Simulation summary

Q: What does r2SCAN+rVV10 give for YTaN2O (space group Pmc21)?
A: The ΔH_f is -2.30 eV atom⁻¹.

Q: What does optB88-vdW give for ordered LiAl0.5Ga0.5TeSe (space group P1) (remark: doubtful: it includes the strain energy of another functional's geometry)?
A: The ΔH_f is -0.87 eV atom⁻¹.